First-principles data

LAK on r2SCAN geometries predicts that an O atom (bonded to 2 In and 2 Ga at 1.95 to 2.28 Å) in indium gallium oxide (amorphous, 1 In per 5 Ga) (pristine, quenched model 1) (remark: such values missed their lab check; a learned potential made the glass; the sign means little, as η is near 1) has a ¹⁷O quadrupole coupling constant (C_Q) of 1.76 MHz. HSE06 on r2SCAN geometries gives an O atom (bonded to 2 Ga and 1 Zn; 3.08 Å from the defect) at interstitial H (charge -1; as H on metal; nearest metals Ga at 1.7 Å, Ga at 1.8 Å, Ga at 3.2 Å, Ga at 3.3 Å and Ga at 3.6 Å) in gallium zinc oxide (amorphous, 2 Ga per 1 Zn) (remark: such values missed their lab check; a learned potential made the glass; usually not the lowest form at this charge; includes a lasting rearrangement of the glass) a ¹⁷O quadrupole coupling constant (C_Q) of -5.31 MHz.